Simulation summary

* unsupported (-101) nanosheet comprising 8 cationic layers of m-Hf0.5Zr0.5O2 (P21/c), layered Hf/Zr ordering, 1 adsorbed NH3 per face, 35 Å² surface cell: HSE06 on r2SCAN+rVV10 geometries (remark: not checked against measurements; sensitive to the arrangement of H; the k-mesh can miss a band edge) electron affinity E_vac − E_C (bulk E_C, avg. of both faces) 0.93 eV
* a free-standing (111) film of 4 cation layers cut from brookite (Pbca) TiO2, indexed on a 9.2 × 5.4 × 5.1 Å cell, with 4 H2O taken up on each face per 74 Å² cell: one-shot HSE06 on r2SCAN+rVV10 orbitals and geometries (remark: not checked against measurements; sensitive to the arrangement of H; one-shot gaps come out too wide in this compound; the k-mesh can miss a band edge) depth of the conduction band minimum below the vacuum level, averaged over both faces 3.03 eV, computed band-gap energy (counting any surface states) 4.41 eV
* isolated slab of 6 cation layers cleaved from bulk rutile GeO2 (P42/mnm) along the (101) plane, (2×1) surface cell, 2 extra O in peroxide form per face per 46 Å²: one-shot HSE06 on r2SCAN+rVV10 orbitals and geometries (remark: not checked against measurements; the k-mesh can miss a band edge) electron affinity E_vac − E_C (bulk E_C, avg. of both faces) 6.30 eV
* a free-standing (110) film of 8 cation layers cut from cubic (fluorite, Fm-3m) CeO2, with 2 HCl taken up on each face per 42 Å² cell: r2SCAN+rVV10 (remark: not checked against measurements; sensitive to the arrangement of H; the k-mesh can miss a band edge) χ (from bulk CBM, face with higher E_vac) 5.63 eV, E_vac − E_CBM(bulk) at the face with the lower vacuum level 5.43 eV